First-principles data

Task: estimate the DD-RSH-CAM with spin-orbit coupling result for BCdCuS3 (space group Cc, #9).
Answer: calculated excess of the least direct gap over the band gap by DD-RSH-CAM 0.23 eV

Task: estimate the DD-RSH-CAM with spin-orbit coupling result for rubidium barium antimonide (RbBaSb) (space group P63/mmc, #194).
Answer: calculated excess of the least direct gap over the band gap by DD-RSH-CAM 0.30 eV

Q: What does DD-RSH-CAM with spin-orbit coupling give for strontium thorium arsenide (SrThAs2) (space group Fd-3m, #227)?
A: The calculated excess of the least direct gap over the band gap by DD-RSH-CAM is 0.00 eV.

Task: estimate the DD-RSH-CAM with spin-orbit coupling result for Na3NbO4 (trisodium niobate) (space group P2/c, #13).
Answer: calculated excess of the least direct gap over the band gap by DD-RSH-CAM 0.07 eV

Task: estimate the DD-RSH-CAM with spin-orbit coupling result for lithium magnesium zinc arsenide (Li5MgZnAs3) (space group Cm, #8).
Answer: calculated excess of the least direct gap over the band gap by DD-RSH-CAM 0.24 eV

Task: estimate the DD-RSH-CAM with spin-orbit coupling result for K2NaTeSe2Cl (space group Amm2).
Answer: calculated excess of the least direct gap over the band gap by DD-RSH-CAM 0.33 eV

Task: estimate the DD-RSH-CAM with spin-orbit coupling result for AsGa3Se3 (space group R3m, #160).
Answer: calculated excess of the least direct gap over the band gap by DD-RSH-CAM 0.07 eV

Task: estimate the DD-RSH-CAM with spin-orbit coupling result for K2O6SbTa (space group P23, #195).
Answer: calculated excess of the least direct gap over the band gap by DD-RSH-CAM 0.05 eV

Task: estimate the DD-RSH-CAM with spin-orbit coupling result for rubidium bismuth oxide (RbBiO2) (space group C2/c, #15).
Answer: calculated excess of the least direct gap over the band gap by DD-RSH-CAM 0.00 eV

Task: estimate the DD-RSH-CAM result for Be10O7N2 (space group P3m1).
Answer: calculated excess of the least direct gap over the band gap by DD-RSH-CAM 1.25 eV

Q: What does DD-RSH-CAM give for beryllium aluminum fluoride (Be2AlF7) (space group R-3, #148)?
A: The calculated excess of the least direct gap over the band gap by DD-RSH-CAM is 0.18 eV.

Task: estimate the DD-RSH-CAM with spin-orbit coupling result for Mg4HfN4 (space group P-1).
Answer: calculated excess of the least direct gap over the band gap by DD-RSH-CAM 0.10 eV

Task: estimate the DD-RSH-CAM with spin-orbit coupling result for monoclinic AlGaO3 (space group C2/m, #12).
Answer: calculated excess of the least direct gap over the band gap by DD-RSH-CAM 0.05 eV

Q: What does DD-RSH-CAM with spin-orbit coupling give for ZnGa2GeN4 (space group I-4)?
A: The calculated excess of the least direct gap over the band gap by DD-RSH-CAM is 0.00 eV.

Task: estimate the DD-RSH-CAM with spin-orbit coupling result for GeOsSe (space group Pmn21, #31).
Answer: calculated excess of the least direct gap over the band gap by DD-RSH-CAM 0.30 eV

Task: estimate the DD-RSH-CAM with spin-orbit coupling result for MoSe2Te2W (space group P-6m2, #187).
Answer: calculated excess of the least direct gap over the band gap by DD-RSH-CAM 0.00 eV

Q: What does DD-RSH-CAM with spin-orbit coupling give for cotunnite hafnium dioxide?
A: The calculated excess of the least direct gap over the band gap by DD-RSH-CAM is 0.00 eV.

Task: estimate the DD-RSH-CAM with spin-orbit coupling result for ClK3Se2Te (space group Amm2, #38).
Answer: calculated excess of the least direct gap over the band gap by DD-RSH-CAM 0.24 eV

Task: estimate the DD-RSH-CAM with spin-orbit coupling result for HfN2Nb2O6Ti (space group P-1, #2).
Answer: calculated excess of the least direct gap over the band gap by DD-RSH-CAM 0.10 eV

Q: What does DD-RSH-CAM with spin-orbit coupling give for magnesium mercury selenide (MgHg2Se3) (space group Cmc21, #36)?
A: The calculated excess of the least direct gap over the band gap by DD-RSH-CAM is 0.00 eV.

Q: What does DD-RSH-CAM with spin-orbit coupling give for O6Rb2SbTa (space group Fm-3m, #225)?
A: The calculated excess of the least direct gap over the band gap by DD-RSH-CAM is 0.04 eV.

Task: estimate the DD-RSH-CAM with spin-orbit coupling result for BiAsO3 (space group Pnn2).
Answer: calculated excess of the least direct gap over the band gap by DD-RSH-CAM 0.07 eV

Q: What does DD-RSH-CAM with spin-orbit coupling give for cesium gallium telluride (CsGaTe2) (space group C2/c, #15)?
A: The calculated excess of the least direct gap over the band gap by DD-RSH-CAM is 0.36 eV.

Q: What does DD-RSH-CAM with spin-orbit coupling give for CaPb4Te5 (space group I4/m)?
A: The calculated excess of the least direct gap over the band gap by DD-RSH-CAM is 0.06 eV.

Task: estimate the DD-RSH-CAM with spin-orbit coupling result for Bi2Br5Cl (space group Pm, #6).
Answer: calculated excess of the least direct gap over the band gap by DD-RSH-CAM 0.00 eV

Task: estimate the DD-RSH-CAM with spin-orbit coupling result for cinnabar-type mercuric selenide (space group P3221, #154).
Answer: calculated excess of the least direct gap over the band gap by DD-RSH-CAM 0.03 eV

Q: What does DD-RSH-CAM with spin-orbit coupling give for CaPdO2 (space group C2/m)?
A: The calculated excess of the least direct gap over the band gap by DD-RSH-CAM is 0.94 eV.

Task: estimate the DD-RSH-CAM result for Ti6O9(BO3)N (space group P-6).
Answer: calculated excess of the least direct gap over the band gap by DD-RSH-CAM 0.32 eV

Task: estimate the DD-RSH-CAM with spin-orbit coupling result for Ba3Sc4O9 (space group R-3).
Answer: calculated excess of the least direct gap over the band gap by DD-RSH-CAM 0.25 eV

Task: estimate the DD-RSH-CAM with spin-orbit coupling result for Bi2O3 (bismuth trioxide) (space group Pbca, #61).
Answer: calculated excess of the least direct gap over the band gap by DD-RSH-CAM 0.00 eV

Task: estimate the DD-RSH-CAM with spin-orbit coupling result for bismuth gold oxide (BiAuO3) (space group Pbcm, #57).
Answer: calculated excess of the least direct gap over the band gap by DD-RSH-CAM 0.41 eV

Q: What does DD-RSH-CAM with spin-orbit coupling give for BO6SbTe (space group P21, #4)?
A: The calculated excess of the least direct gap over the band gap by DD-RSH-CAM is 0.17 eV.